* D019 Fe3Ga (space group P63/mmc), Mg substituting for Fe, 1 in 18: PBEsol DOS within ~0.4 eV of EF 0.786 states/eV per atom, DOS spin polarization near EF -17.20 %, net magnetic moment of the simulation cell (spin only) 35.6 μ_B, highest spin moment of any atom 2.195 μ_B
* AgIr₃La₂Sb₄ (space group C222): HSE06 DOS within ~0.4 eV of EF 0.352 states/eV per atom
* La₃CaSe₄ (space group Cmmm), I-for-Se substitution (ISe) (next to 2 Ca and 4 La), 1 in every 16 substituted: TM DOS within ~0.4 eV of EF 0.534 states/eV per atom
* Y2Pd4ZnSi3 (space group P-4m2), neutral Pd vacancy (site 1 of 3), 30-atom cell: optPBE-vdW DOS within ~0.4 eV of EF 0.522 states/eV per atom
* Zn₇Ru₉Sb₈ (space group Fm3̄m), Sn-for-Sb substitution (SnSb) (4-fold site), 1 in every 8 substituted: r²SCAN DOS within ~0.4 eV of EF 0.700 states/eV per atom
* IrAl3 (space group P63/mmc), In substituting for Al (3-fold site), 4.17% In: PBEsol DOS within ~0.4 eV of EF 0.231 states/eV per atom
* SnVMo₂S₈ (space group P3m1), Sb-for-Mo substitution (Sb_Mo) (site 1 of 2), 1 in every 6 substituted: r2SCAN+rVV10 DOS within ~0.4 eV of EF 0.215 states/eV per atom, DOS spin polarization near EF 9.54 %, net magnetic moment of the simulation cell (spin only) 3.073 μ_B, highest spin moment of any atom 1.115 μ_B
* Mn₄NbZr (space group F4̄3m): HSE06 DOS within ~0.4 eV of EF 0.410 states/eV per atom, DOS spin polarization near EF 16.98 %, highest spin moment of any atom 3.507 μ_B
* Mn2In3 (space group P4/m): PBEsol (remark: not the ground state) DOS within ~0.4 eV of EF 0.618 states/eV per atom, DOS spin polarization near EF -28.95 %, highest spin moment of any atom 3.223 μ_B
* Au4Zn3In (space group Pmma), Cd substituting for In, 1 in 4: HSE06 (remark: doubtful) DOS within ~0.4 eV of EF 0.196 states/eV per atom
* BaRhCu2 (space group R3m), neutral Ba vacancy, 32-atom cell: r2SCAN+SOC (remark: doubtful: the average over energy may be far from the value at the Fermi level itself, and can even change the other way) DOS within ~0.4 eV of EF 0.518 states/eV per atom
* AlCuLu (space group P31m), neutral antisite Al on the Lu sublattice (AlLu), 27-atom simulation cell: HSEsol DOS within ~0.4 eV of EF 0.389 states/eV per atom
* Al₄Co₂TaTi (space group Pmm2), neutral Ta-site vacancy (VTa), 32-atom simulation cell: r2SCAN+rVV10 DOS within ~0.4 eV of EF 0.481 states/eV per atom
* Al₃Ni₄Hf (space group R3̄m), neutral antisite Ni on the Hf sublattice (NiHf), 32-atom simulation cell: PBEsol DOS within ~0.4 eV of EF 0.539 states/eV per atom
* Nb10LiGa7 (space group P1), middle pair: r²SCAN DOS within ~0.4 eV of EF 0.537 states/eV per atom
* Cu₂LaGeSi (space group I4mm), Bi-for-Si substitution (BiSi), 1 in every 5 substituted: PBEsol DOS within ~0.4 eV of EF 0.257 states/eV per atom
* GaCu₂AuSc₄ (space group R3̄m), Ag-for-Au substitution (AgAu), 1 in every 4 substituted: HSE06 DOS within ~0.4 eV of EF 0.517 states/eV per atom
* Sc2LiAl2 (space group P4/mbm): PBEsol DOS within ~0.4 eV of EF 0.762 states/eV per atom, Voigt–Reuss–Hill shear modulus 33.52 GPa, Young's modulus E in the Hill approximation 84.91 GPa, elastic tensor component C11 75.42 GPa, elastic tensor component C12 46.21 GPa, elastic tensor component C13 52.11 GPa
* Nb2W2STe7 (space group P3m1), neutral Li interstitial, 36-atom cell: vdW-DF3-opt2 DOS within ~0.4 eV of EF 0.464 states/eV per atom
* Ga₂La₅ (space group Ibam): WC DOS within ~0.4 eV of EF 1.139 states/eV per atom
* Zr4InTe8 (space group R-3m): optB88-vdW DOS within ~0.4 eV of EF 0.436 states/eV per atom
* Ga₁₂NiLu₄ (space group Im3̄m), Zr-for-Lu substitution (ZrLu), 1 in every 8 substituted: r²SCAN DOS within ~0.4 eV of EF 0.261 states/eV per atom
* Ru₅Mo₃ (space group P6̄m2), Fe-for-Mo substitution (FeMo) (site 2 of 2), doped with 8.33% iron: r2SCAN+rVV10 DOS within ~0.4 eV of EF 0.899 states/eV per atom
* Ru₂CaBa₃O₈Cl (space group Cm), pair arrangement: intermediate: HSE06 DOS within ~0.4 eV of EF 0.288 states/eV per atom
* AlZr₃S (space group Cmcm), Hf-for-Zr substitution (HfZr) (15-fold site), 1 in every 18 substituted: HSE12s+SOC DOS within ~0.4 eV of EF 0.541 states/eV per atom
* Al₃PdTa₂ (space group P6₃/mmc): HSE06 DOS within ~0.4 eV of EF 0.293 states/eV per atom
* ZnTi₂N MAX phase, Bi-for-Zn substitution (BiZn), 1 in every 8 substituted: SCAN+rVV10 DOS within ~0.4 eV of EF 0.440 states/eV per atom
* Pb₃Zr₅Sb (space group P6₃/mcm): HSE06 DOS within ~0.4 eV of EF 0.377 states/eV per atom
* Sc₃Si₅ (space group P31m): HSEsol DOS within ~0.4 eV of EF 0.290 states/eV per atom
* CuPd₂As (space group Fm3̄m): PBEsol DOS within ~0.4 eV of EF 0.424 states/eV per atom
* PdTe₂ (space group P3̄m1): HSE12s DOS within ~0.4 eV of EF 0.359 states/eV per atom
* Hf₃Si₂ (space group P4/mbm), Cd-for-Hf substitution (CdHf) (4-fold site), doped with 8.33% cadmium: optPBE-vdW DOS within ~0.4 eV of EF 0.545 states/eV per atom